DFT results

## MgAu2 [Cmcm]
r2SCAN results
enthalpy of formation: -0.47 eV atom⁻¹

## monoclinic InAl₂As₃ [Cc]
the study of doping limits (r2SCAN+rVV10, against HSE06's band edges) results
lowest Fermi level attainable by p-type doping, referenced to the VBM: -0.35 eV
n-type doping limit below the CBM: -0.13 eV